Within transition-state theory on HSE06-D3(BJ)//r2SCAN+rVV10, the etch step (*O)2Si(OH)2 + HF(g) → (*O)2SiF(OH) + H2O(g) (HF replacing OH) on a-SiO₂, surface OH number density = 4.1 per nm² (at a site where one Si atom starts bonded to O at 1.60, O at 1.63, O at 1.64, O at 1.64 Å, 1.45 nm² cell) (remark: r2SCAN+rVV10 missed its lab check on barriers; one patch of a glass that a learned potential made; one site of one small amorphous model; the surface is metastable, as it has a lower form) is found to have a log10 k_ads→TS (s⁻¹) at 25 °C, adsorbed state as reactant of -5.9, a log10 k_ads→TS (s⁻¹) at 250 °C, adsorbed state as reactant of 1.8 and a log10 k_ads→TS (s⁻¹) at 600 °C, adsorbed state as reactant of 5.9.